Calculated properties

HLE16 predicts that orthorhombic Hf2 N2 Se1 (Immm) (remark: doubtful) has a hole effective mass (harmonic mean over directions) of 1.559 m0. PBEsol gives monoclinic Al1 As3 B1 Ga1 (Pm) a hole effective mass (harmonic mean over directions) of 0.172 m0. vdW-DF-cx predicts that InRhBr6 (C2) (remark: doubtful) has a hole effective mass (harmonic mean over directions) of 1.873 m0. TASK gives monoclinic Hf2 S9 Se1 Sn3 (Cm) a hole effective mass (harmonic mean over directions) of 1.062 m0. LAK gives a two-dimensional structure of trigonal HfMo₂O₈ (hafnium molybdate) (P3̄m1) (1 layer) (remark: doubtful) a hole effective mass (harmonic mean over directions) of 5.904 m0. LDA gives monoclinic Se8 Si3 Sn1 (C2) (remark: doubtful) a hole effective mass (harmonic mean over directions) of 0.598 m0. r2SCAN predicts that monoclinic Al2 Ga3 N1 P4 (C2) has a hole effective mass (harmonic mean over directions) of 0.344 m0 and an energy of mixing ΔE_mix (reference states: Al₅NP₄ and Ga₅NP₄, both in space group I4̄) of -16.00 meV/atom. PBEsol predicts that KNaPdS2 (Cmc21) (remark: doubtful) has a hole effective mass (harmonic mean over directions) of 2.184 m0. LDA gives orthorhombic C8 Ge4 Si1 Sn3 (Fmm2) a hole effective mass (harmonic mean over directions) of 0.370 m0. MS0 predicts that Ga2AlAsTe3 (Cm) (remark: doubtful) has a hole effective mass (harmonic mean over directions) of 0.320 m0. PBEsol predicts that Al5As4Bi (I-4) has a hole effective mass (harmonic mean over directions) of 0.199 m0. vdW-DF2 gives cubic Sr₂NF (strontium nitride fluoride) (Fd3̄m) (remark: doubtful) a hole effective mass (harmonic mean over directions) of 6.183 m0. BEEF-vdW predicts that a two-dimensional structure of orthorhombic PbO (lead monoxide) (Pnma) (2 layers) has a hole effective mass (harmonic mean over directions) of 2.660 m0. vdW-DF3-opt2 gives Ba3SrNi2H8 (Amm2) (remark: doubtful) a hole effective mass (harmonic mean over directions) of 1.252 m0. r2SCAN predicts that monoclinic Bi1 Ca4 N2 Sb1 Zn2 (Pm) has a hole effective mass (harmonic mean over directions) of 0.159 m0, a G_VRH of 33.82 GPa, a Young's modulus (Voigt–Reuss–Hill average) of 83.94 GPa, an energy of mixing ΔE_mix (reference states: Ca₂ZnNBi and Ca₂ZnNSb, both in space group P21/m) of 1.171 meV/atom, a Poisson's ratio (Voigt–Reuss–Hill average) of 0.241 and a longitudinal sound speed in the polycrystalline material of 4.517 km s⁻¹. rev-vdW-DF2 predicts that monoclinic Pt1 S6 Se2 (C2/m) (remark: doubtful) has a hole effective mass (harmonic mean over directions) of 0.965 m0. r2SCAN gives orthorhombic Ag1 B1 C4 N2 P2 (Cmm2) a hole effective mass (harmonic mean over directions) of 1.744 m0. PBEsol gives tetragonal As2 Pd4 Sb2 Zr3 (I4̄2m) a hole effective mass (harmonic mean over directions) of 0.504 m0. r²SCAN+SOC gives monoclinic Cs2 Rh2 S3 Se1 (Cm) (remark: doubtful) a hole effective mass (harmonic mean over directions) of 1.000 m0. PBEsol predicts that triclinic Cd4 Hg2 Mg1 Te8 Zn1 (P1) has a hole effective mass (harmonic mean over directions) of 0.113 m0 and an energy of mixing ΔE_mix (reference states: Cd₂HgZnTe₄ and Cd₂HgMgTe₄, both in space group Cm) of 0.649 meV/atom. r2SCAN gives LiAg3Pb4Te4F4 (I-42m) a hole effective mass (harmonic mean over directions) of 0.415 m0 and an energy of mixing ΔE_mix (reference states: AgPbTeF and LiPbTeF, both in space group P4/nmm) of -0.937 meV/atom. r²SCAN+D3(BJ) gives monoclinic Ga8 Se3 Te5 (Pm) a hole effective mass (harmonic mean over directions) of 0.272 m0. LDA predicts that a sheet of HfTeSe4 (P2/m) (4 layers) (remark: doubtful) has a hole effective mass (harmonic mean over directions) of 0.239 m0. HSE06 predicts that monoclinic Al1 N6 Sc4 Y1 (C2/m) has a hole effective mass (harmonic mean over directions) of 0.361 m0. TM predicts that a two-dimensional structure of orthorhombic In1 Sb1 Se3 (Cmc2₁) (2 layers) has a hole effective mass (harmonic mean over directions) of 0.322 m0. r²SCAN+D3(BJ) predicts that a two-dimensional structure of orthorhombic ScOBr (scandium oxybromide) (Pmmn) (1 layer) has a hole effective mass (harmonic mean over directions) of 1.116 m0. WC predicts that monoclinic In1 Nb2 O8 Sb1 (C2) has a hole effective mass (harmonic mean over directions) of 1.185 m0. TASK predicts that triclinic Al1 As4 Ga3 In2 Sb2 (P1) has a hole effective mass (harmonic mean over directions) of 0.139 m0. rev-vdW-DF2 gives orthorhombic Bi2 Cl2 S1 Se1 (Pmc2₁) (remark: doubtful) a hole effective mass (harmonic mean over directions) of 2.440 m0. LDA gives monoclinic La1 O6 Sr2 Ta1 (C2/m) a hole effective mass (harmonic mean over directions) of 3.222 m0. mBJ predicts that rhombohedral Ag6 As1 O8 P1 (R3) has a hole effective mass (harmonic mean over directions) of 2.529 m0. HSE06 gives K2AuI5 (C2/m) (remark: doubtful) a hole effective mass (harmonic mean over directions) of 0.248 m0.